First-principles data

We ran DFT-r2SCAN on a (103) slab of NdAu2Al2 (space group P4/nmm) and found that its surface energy is 1.3 J/m2.
When a (111) slab of LaPtGe2 (space group Cmcm) is calculated with DFT-r2SCAN, the surface energy is 1.1 J/m2.
When the (01-12) surface of AgHf2(PO4)3 (space group R-3c) is calculated with DFT-r2SCAN (remark: may be polar), the surface energy is 1.1 J/m2.
When a (331) slab of ordered ZnTe0.125Se0.875 (space group F-43m) is calculated with DFT-r2SCAN, the surface energy is 0.5 J/m2.
When a (110) slab of KBiF4 (space group P4/mmm) is calculated with DFT-r2SCAN, the surface energy is 0.3 J/m2.
When the (210) surface of CaAuGa (space group Pnma) is calculated with DFT-r2SCAN, the surface energy is 0.9 J/m2.
When a (31-42) slab of Ga3O3(PO4) (space group R3m) is calculated with DFT-r2SCAN (remark: may be polar), the surface energy is 1.6 J/m2.
When the (101) surface of UNiAs2 (space group P4/nmm) is calculated with DFT-r2SCAN, the surface energy is 1.1 J/m2.